Calculated properties

Compound  Symmetry  System  Method  Remark  Result
Mg2SnO4  P4122  electrons  r²SCAN + spin-orbit coupling  -  absolute Seebeck coefficient S(T = 300 K) at doping level N = 1e+18 cm⁻³ -358 μV/K; absolute Seebeck coefficient S(T = 300 K) at doping level N = 1e+19 cm⁻³ -172 μV/K; absolute Seebeck coefficient S(T = 300 K) at doping level N = 1e+20 cm⁻³ -49 μV/K
MoCrSiO6  P4_2nm, tetragonal  at 600 kelvin  r²SCAN+U  -  cubic-to-harmonic force ratio in percent at classical thermal displacements 16; Γ_4ph as a percentage of Γ_total for heat-carrying phonons 4; tunnelling contribution as a percentage of thermal conductivity 5
potassium hexachlorotellurate  P2_1/c, monoclinic  -  r²SCAN+rVV10 and r²SCAN  -  ν of the strongest IR band 236 cm-1; intensity of the strongest IR band 464 km/mol; sum of IR intensities 1699 km/mol; largest ωLO among the polar modes 299 cm-1
cubic diamond (carbon)  -  -  DFT-r2SCAN  -  √⟨u²⟩ per Cartesian component for C at 0 K 0.040 Å
Hf2TiS6  C2/m  at 300 K  r²SCAN+rVV10  -  frequency at which the normalised accumulated lattice thermal conductivity reaches 50% 35 cm-1; frequency at which the normalised accumulated lattice thermal conductivity reaches 90% 116 cm-1
SnSbBS4  P2_1, monoclinic  electrons in the conduction band  r²SCAN + spin-orbit coupling  -  absolute Seebeck coefficient S(T = 300 K) at doping level N = 1e+18 cm⁻³ -494 μV/K; absolute Seebeck coefficient S(T = 300 K) at doping level N = 1e+19 cm⁻³ -301 μV/K; absolute Seebeck coefficient S(T = 300 K) at doping level N = 1e+20 cm⁻³ -135 μV/K; absolute Seebeck coefficient S(T = 300 K) at doping level N = 1e+21 cm⁻³ -59 μV/K
Ca2InNbO6  P21/c  -  DFT-r2SCAN  -  ν of the strongest IR band 354 cm-1; intensity of the strongest IR band 1187 km/mol; sum of IR intensities 11327 km/mol; largest ωLO among the polar modes 736 cm-1
hexagonal perovskite Ru2LaBa3O9  -  -  r²SCAN and PBEsol+U  has imaginary modes  ion-clamped dielectric constant 6.86; optical refractive index 2.62; optical birefringence 0.579; below-gap reflectance 0.200; electronic contribution to the polarizability 36.7 Å³ per formula unit; largest ωLO among the polar modes 708 cm-1
CdCl2-type nickel chloride  R-3m, rhombohedral  -  r²SCAN+U+rVV10  -  rms displacement of Ni along c at 298 K 0.121 Å; rms vibrational amplitude of nickel in a direction perpendicular to c at 298 K 0.090 Å; rms displacement of Cl along c at 298 K 0.115 Å; rms vibrational amplitude of chlorine in a direction perpendicular to c at 298 K 0.100 Å
GaO  P41212  -  DFT-r2SCAN  -  peak center of the strongest Raman line 110 cm-1; percent of the area under the Raman spectrum due to the strongest band 24; scattering efficiency of the strongest Raman line 71 ×10⁻⁹ per cm per sr; total Raman scattering efficiency 300 ×10⁻⁹ per cm per sr; average ion-clamped dielectric constant 3.76
SnZn2SiN4  Pmn2_1, orthorhombic  -  DFT-r2SCAN  without LO-TO splitting  highest-frequency Γ mode without LO–TO splitting 832 cm-1
Ga2Si2O7  P2_1/c, monoclinic  -  DFT-r2SCAN  -  electron polaron coupling constant α 1.84; polaronic binding energy of a conduction electron 141 meV; electron polaron effective mass 0.58 mₑ; ⟨ħω_LO⟩ 75 meV
CuMn2P2O8  P-1, triclinic  at 300 kelvin  r²SCAN+U  -  lattice thermal conductivity 7.0 W/(m K); phonon thermal conductivity of the isotopically pure crystal 7.0 W/(m K); κL at 100 nm grain size 4.6 W/(m K); lattice thermal diffusivity 2.9 mm²/s; isochoric heat capacity per unit volume 2.39 MJ/(m³ K); heat-capacity-weighted anharmonic linewidth (% of frequency) 1.8
MnGeB2O6  R-3, rhombohedral  -  r²SCAN+U  -  first-neighbor distance r(B–O) 1.38 Å; first-neighbor distance r(Ge–O) 1.89 Å; first-neighbor distance r(Mn–O) 2.22 Å
ScGe  Cmcm  -  DFT-r2SCAN  -  plasma frequency along the a axis 2.2 eV; b-axis plasma energy 3.1 eV; ωp (E ∥ c) 5.8 eV
CrCu2Te4  I-42m, tetragonal  -  r²SCAN+rVV10  -  frequency of the highest phonon mode 286 cm-1; centroid of the phonon DOS 131 cm-1; first-moment Debye temperature 251 K; widest gap in the phonon density of states 63 cm-1; zero-point vibrational energy (ZPVE) 24.4 meV atom⁻¹; specific heat capacity at constant volume cV (T = 298 K) 0.242 J/g·K
WTa3  P4/mmm, tetragonal  -  DFT-r2SCAN  -  % change in a per 1% change in cell volume 0.33; axial strain εc (%) at a volume strain of 1% 0.34
MgSiAsP  I2_12_12_1, orthorhombic  -  r²SCAN + spin-orbit coupling  -  intrinsic electrical conductivity in the a direction divided by the relaxation time at 900 K 0.00037 ×10¹⁸ per Ω m s; σbb/τ at zero doping and T = 900 K 0.00038 ×10¹⁸ per Ω m s; intrinsic electrical conductivity in the c direction divided by the relaxation time at 900 K 0.00039 ×10¹⁸ per Ω m s
Ba2SnS4  P21/c  -  r²SCAN+rVV10  -  specific heat capacity at constant volume cV (T = 298 K) 0.312 J/g·K
orthorhombic NbCaO3  -  -  DFT-r2SCAN  -  a-axis CTE at 300 K 0.7 ppm/K; b-axis CTE at 300 K 11.1 ppm/K; c-axis CTE at 300 K 13.1 ppm/K
eitelite Na2MgC2O6  -  p-type carriers  HSE06 + spin-orbit coupling  The holes are so heavy that they may hop rather than move in bands, which the calculation assumes  absolute Seebeck coefficient S(T = 300 K) at doping level N = 1e+18 cm⁻³ 820 μV/K; absolute Seebeck coefficient S(T = 300 K) at doping level N = 1e+19 cm⁻³ 621 μV/K; absolute Seebeck coefficient S(T = 300 K) at doping level N = 1e+20 cm⁻³ 423 μV/K; absolute Seebeck coefficient S(T = 300 K) at doping level N = 1e+21 cm⁻³ 223 μV/K
SrBa2Te3  P-3m1, trigonal  electrons in the conduction band  HSE06 + spin-orbit coupling  -  absolute Seebeck coefficient S(T = 900 K) at doping level N = 1e+18 cm⁻³ -626 μV/K; absolute Seebeck coefficient S(T = 900 K) at doping level N = 1e+19 cm⁻³ -428 μV/K; absolute Seebeck coefficient S(T = 900 K) at doping level N = 1e+20 cm⁻³ -235 μV/K; absolute Seebeck coefficient S(T = 900 K) at doping level N = 1e+21 cm⁻³ -76 μV/K
Ti4SrBa3O12  I4mm, tetragonal  -  DFT-r2SCAN  -  maximum electronic contribution to the Pockels coefficient 2.03 pm/V
Au2Th  P6/mmm, hexagonal  -  PBEsol + spin-orbit coupling  -  superconducting critical temperature Tc at μ* = 0.10 0.22 K; superconducting critical temperature Tc at μ* = 0.16 0.00 K
Bi3TeO9B  P6_3, hexagonal  -  DFT-r2SCAN  -  specific heat capacity at constant volume cV (T = 298 K) 0.286 J/g·K
PdBaS2  Cmcm, orthorhombic  at 300 kelvin  r²SCAN+rVV10  -  cubic-to-harmonic force ratio in percent at classical thermal displacements 21; Γ_4ph as a percentage of Γ_total for heat-carrying phonons 18; tunnelling contribution as a percentage of thermal conductivity 5
AgGe2As3  Cc  -  DFT-r2SCAN  without LO-TO splitting  highest-frequency Γ mode without LO–TO splitting 275 cm-1
AgMnLa2As2O2  P-4m2, tetragonal  at 600 kelvin  DFT-r2SCAN  -  frequency at which the normalised accumulated lattice thermal conductivity reaches 50% 60 cm-1; frequency at which the normalised accumulated lattice thermal conductivity reaches 90% 355 cm-1
SnZnCu2SeS3  P1, triclinic  -  DFT-r2SCAN  signs depend on the cell's orientation  piezoelectric constant e31 -0.04 C/m2; piezoelectric constant e32 0.01 C/m2; piezoelectric constant e33 -0.01 C/m2; piezoelectric constant e34 0.00 C/m2; piezoelectric constant e35 0.00 C/m2; piezoelectric constant e36 0.16 C/m2
ZrSrSi3O9  P-6c2, hexagonal  p-type carriers  HSE06 + spin-orbit coupling  -  absolute Seebeck coefficient S(T = 600 K) at doping level N = 1e+18 cm⁻³ 764 μV/K; absolute Seebeck coefficient S(T = 600 K) at doping level N = 1e+19 cm⁻³ 566 μV/K; absolute Seebeck coefficient S(T = 600 K) at doping level N = 1e+20 cm⁻³ 368 μV/K; absolute Seebeck coefficient S(T = 600 K) at doping level N = 1e+21 cm⁻³ 172 μV/K
SnB2O3F2  P31m, trigonal  electrons in the conduction band  HSE06 + spin-orbit coupling  -  absolute Seebeck coefficient S(T = 900 K) at doping level N = 1e+18 cm⁻³ -757 μV/K; absolute Seebeck coefficient S(T = 900 K) at doping level N = 1e+19 cm⁻³ -558 μV/K; absolute Seebeck coefficient S(T = 900 K) at doping level N = 1e+20 cm⁻³ -361 μV/K; absolute Seebeck coefficient S(T = 900 K) at doping level N = 1e+21 cm⁻³ -173 μV/K
cubic double perovskite strontium magnesium tungstate  -  electrons in the conduction band  HSE06 + spin-orbit coupling  -  maximum S²σ/τ at 300 K 35 ×10¹⁰ W/(m K² s); maximum S²σ/τ at 600 K 60 ×10¹⁰ W/(m K² s); maximum S²σ/τ at 900 K 72 ×10¹⁰ W/(m K² s)